First-principles data

| formula | case | functional | remark | result |
|---|---|---|---|---|
| solid Zn4(C7H14NO2)4(Me)4 (C7H14NO2 has SMILES CC(C)N(C(=O)[O-])C(C)C) | crystalline molecular solid of P41 symmetry, 4 formula units per primitive unit cell | rev-vdW-DF2 | - | mean Zn-O bond length 2.064 Å; mean Zn-C bond length 1.959 Å; shortest intermolecular H···H distance 2.14 Å; intermolecular d_min(C···H) 2.79 Å; intermolecular d_min(O···H) 2.62 Å; intermolecular d_min(Zn···C) 3.74 Å |
| gas-phase ion-pair formation e⁻ + SiCl3(hmds) → SiCl2(hmds)⁺ (rearranged) + Cl⁻ + e⁻ | hmds: bis(trimethylsilyl)amido | PBE0-D3(BJ)//ωB97X-D3(BJ) | not checked against measurements | thermodynamic threshold (T = 0 K) 6.52 eV |
| amorphous In-Ga-Zn-O (In:Ga:Zn = 3:2:1) | O atom (bonded to 2 In, 1 Ga and 1 Zn; 3.50 Å from the defect) at an O vacancy (charge +2; the missing O was bonded to 1 In, 1 Ga and 1 Zn; nearest metals Ga at 2.2 Å, In at 2.5 Å, Zn at 2.6 Å, In at 3.1 Å and Ga at 3.5 Å) | LAK on r²SCAN geometries | such values missed their lab check; a learned potential made the glass | oxygen-17 quadrupolar coupling C_Q -2.62 MHz |
| Li at the Σ5 (310)[001] symmetric tilt grain boundary in bcc Mo | most stable interstitial site, one solute atom per 0.78 nm² | r2SCAN | this method missed its lab check | impurity segregation energy with respect to the substitutional position in bulk Mo (negative = attractive) 0.25 eV |
| fluorinated bixbyite Y2O3(111), with 3.1 bridging F per nm² | surface Y atom (bonded to 5 O, and to 2 O of the adsorbate; 1.4 Å below the adsorbate-free surface's top heavy atom) beside reacted hexafluoroacetylacetone (enol) (split into C5HF6O2 (on Y) and H (on O)), coverage 0.52 per nm² | r²SCAN ΔSCF on r²SCAN+rVV10 geometries | its lab check passed, but had no case like this; other products may be lower; less sure for a transition metal in a compound | Y 3d5/2 CLS relative to the substrate component 0.55 eV; Y 3d5/2 initial-state shift vs. the substrate line 0.49 eV; final-state relaxation term in BE(Y 3d5/2) − BE(substrate Y 3d5/2) 0.06 eV |
| the aqueous cleavage of the W-O bond of WO2(OH)-OWO2OH (a cluster model of WO3) by HF2⁻ with NH4⁺ | 3 further explicit waters, etchant at 1 mol/L, its parts already together, a path on which the metal first binds the new group | PBE0-D3(BJ)/SMD//B3LYP-D4 | this method missed its lab check; in ωB97M-V/SMD it lies below a neighboring minimum, so is no barrier from that side; includes the metal's uptake of water; the metal may hold too few waters; forms with a further bridge, which can be much lower, were left out | ΔG_TS1 referenced to the separate reactants (W–F bond making and H transfer, T = 25 °C) -22.0 kJ/mol |
| Si(100)-2×1 surface saturated with H–Si–Si–NH2 dimers, all oriented the same way within a row | F atom (in F4S, which has no bond to the surface; bonded to S; one of 2 alike) of reacted SF6 (split into F4S (with no bond to the surface) and 2 × F (on Si)), at a coverage of 0.85/nm² | r²SCAN on r²SCAN+rVV10 geometries | other products may be lower | ground-state Bader charge of F -0.67 e; peak-to-peak variation of the initial-state fluorine 1s shift among like atoms 0.11 eV |
| interstitial H near the interface of ZrO2/SiO2 on Si(001) | 0.7 Å into the amorphous SiO2 from interface 1, the upper (001) face of Si against SiO2, bonded to 2 Si at charge +1, bonded to 1 Zr at charge -1 | HSE06 | one site in one model; shallow levels aren't counted; its depth differs with its charge | stable defect charge at E_F − E_V = 0, with E_V that of Si 1 e; thermodynamically stable charge state for E_F at the Si CBM -1 e |